Computed values

At the RPBE on r²SCAN geometries level, Ru migration by the vacancy mechanism in Ni2Al3 (space group P-3m1) (on Al's site, paired with a vacancy of Al) (remark: not checked against measurements; the host rearranges differently round the pair and the lone vacancy; in the lowest pair an atom of Ni has filled the Al vacancy and left its own site empty) shows a solute–vacancy binding enthalpy at 0 K (positive when the pair is bound) of 0.38 eV.

According to RPBE on r²SCAN geometries, vacancy-mediated migration of Ir in RuSi (space group Pm-3m) (substitutional on the Si site, paired with V_Si) (remark: not checked against measurements) has a solute–vacancy binding enthalpy at 0 K (positive when the pair is bound) of 0.15 eV.